First-principles data

Task: estimate the r2SCAN+U result for trigonal MnSiF₆ (manganese hexafluorosilicate) in P3̄1c.
Answer: calculated energy band gap 5.83 eV

Q: What does PBE give for tetragonal Na₂ZrF₆ (disodium hexafluorozirconate) in P4₂/mnm?
A: The calculated energy band gap is 6.84 eV.

Task: estimate the an optimally tuned hybrid with spin-orbit coupling result for PaO2Cl in P63/mmc.
Answer: calculated energy band gap 5.44 eV

Task: estimate the r2SCAN+D4 result for triclinic PtTeCl in P1̄.
Answer: calculated energy band gap 0.51 eV